DFT results

We ran MACE-MPA-0 (machine-learned potential) on a neutral Te-on-Ge antisite defect in trigonal Ge$_2$Sc$_2$Te$_5$ (P$\bar{3}$m1, #164) (36-atom cell, from the pure elements) (remark: doubtful: it includes the strain energy of another functional's geometry) and found that its formation energy E$_f$ is 1.05 eV.
We ran PBEsol on monoclinic ordered Ta$_{1.5}$Nb$_{1.5}$C$_2$N (C2, #5) and found that its electronic density of states near the Fermi level (within about 0.4 eV) is 0.426 states/eV per atom.